Within r2SCAN, NiIr3B3 in No. 148 is found to have an electronic density of states at the Fermi level N(EF) of 0.38 per eV per atom. Within r2SCAN, CoNi2 in C2/m is found to have an electronic density of states at the Fermi level N(EF) of 0.97 per eV per atom. Within r2SCAN, Mo4Mn2Zn3C3 in No. 15 is found to have an electronic density of states at the Fermi level N(EF) of 0.50 per eV per atom. Within r2SCAN, Y2AuAl in No. 38 is found to have an electronic density of states at the Fermi level N(EF) of 0.69 per eV per atom.